First-principles data

Within harmonic transition-state theory on rev-vdW-DF2, CH₃CH₂CH(a) → CH₃CH₂C(a) + H(a) on the Al-terminated (001) face of θ-CuAl₂ (remark: this method missed its lab check on barriers; the surface itself rearranges) is found to have a log₁₀ of the forward rate constant kf (s⁻¹) at 200 °C of 0.7, a log₁₀ of the forward rate constant kf (s⁻¹) at 300 °C of 3.0, a log₁₀ of the forward rate constant kf (s⁻¹) at 400 °C of 4.6 and a log10 of the reverse reaction rate per site in s⁻¹ at unit coverages and 300 °C of 5.3.

the gas-phase reaction of Ni(dmap)2 with atomic hydrogen to give Ni(CH₃N(CH₃)CH₂CH(CH₂)O)(dmap) and H₂ (dmap: 1-dimethylamino-2-propoxide) was studied in r2SCAN-D4//ωB97X-D3(BJ) (remark: the same calculation in ωB97M-V missed its lab check on activation energies; spin-contaminated), where its enthalpic barrier at 298 K from infinitely separated reactants along the doublet reaction path equals 6.6 kJ/mol.

Within transition-state theory on optB88-vdW//r2SCAN+rVV10, the reaction O-[C3H9Si]* + MoO2Cl2 → O-MoOCl2(O[C3H9Si])* at a full inhibitor layer of (dimethylamino)trimethylsilane (bound by SiMe3(NMe2) + H* → SiC3H9* + C2H7N; 2.5 per nm²), less one molecule per cell, on (101) face of α-cristobalite (SiO₂) bearing 4.9 single silanol groups per square nanometer (in-plane cell area 1.63 nm², pressure of the gas 10 Pa) (remark: not checked against measurements; the product can fall back, so it assumes a further step that takes 1 s; with estimated vibrations) is found to have a log10 of the site-normalized net reaction rate in s⁻¹ at 250 °C, with competing channels neglected of -14.6, a log10 of the site-normalized net reaction rate in s⁻¹ at 400 °C, with competing channels neglected of -11.6 and a log10 of the site-normalized net reaction rate in s⁻¹ at 550 °C, with competing channels neglected of -10.5.

Within HSE06 on r2SCAN+rVV10 geometries, Gd:Hf₀.₅Zr₀.₅O₂ in the antipolar Pbca phase, 12.5 cation% Gd, with compensating V_O on 3.12% of O sites (stress-free, Hf₁₄Zr₁₄Gd₄O₆₂ SQS supercell, one configuration) (remark: not checked against measurements; 4f levels left out) is found to have a calculated E_gap (counting any defect levels) of 5.28 eV.

Within r2SCAN on HSE06 geometries, the cobalt interstitial in m-hafnium oxide (charge 0, spin 1/2, about C1 symmetry, nucleus: Hf with 7 O at 2.10 to 2.26 Å and 1 Co at 2.75 Å, 2.75 Å from the atom with the most spin) is found to have a Voronoi spin population of the atom of -0.085 electrons.

The reaction CH3* + H* → CH4(g) (recombinative desorption) at two bonded surface atoms (Si-CH3 and C-H) on 4H-SiC(112̄0) with H on all other sites (periodic surface cell, 1.07 nm²) was studied in RPBE//r2SCAN+rVV10 (remark: r2SCAN+rVV10 missed its lab check on barriers), where its reaction barrier equals 3.31 eV and its Eb,rev referenced to the adsorbed products equals 1.20 eV.

Within LAK on r2SCAN geometries, an In atom (neighbours O at 2.15, 2.20, 2.23, 2.31, 2.31 and 2.42 Å; nearest metal Zn at 2.99 Å; 2.22 Å from the defect) at an O vacancy (charge +1; the missing O was bonded to 1 In and 3 Zn; nearest metals Zn at 1.9 Å, Zn at 2.0 Å, Zn at 2.1 Å, In at 2.2 Å and Zn at 3.1 Å) in amorphous In-Zn oxide (In:Zn = 1:3) (remark: a learned potential made the glass; it may ionize in a larger cell; this form is never the stable one in HSE06) is found to have a l = 0 component of the spin population in the atom's PAW augmentation sphere of 0.008 electrons, a p component of the local spin magnetization in the PAW sphere of 0.010 electrons and a l = 2 spin population in the atom's PAW augmentation sphere of 0.007 electrons.

Within collision-limit rate theory on PBE0-D3(BJ)//ωB97X-D3(BJ), the gas-phase protolysis PtCl2(CO)2 + HN(CH3)2 → Pt(N(CH3)2)Cl(CO)2 + HCl (remark: the same calculation in ωB97M-V missed its lab check on rates; no saddle was found, and the real rate may be far lower) is found to have a log10 of the upper-bound bimolecular rate constant in cm³/(molecule·s) at 100 °C (high-pressure limit) of -22.5, a log10 of the upper-bound bimolecular rate constant in cm³/(molecule·s) at 200 °C (high-pressure limit) of -20.0, a log10 of the upper-bound bimolecular rate constant in cm³/(molecule·s) at 300 °C (high-pressure limit) of -18.3 and a log10 of the upper-bound bimolecular rate constant in cm³/(molecule·s) at 400 °C (high-pressure limit) of -17.2.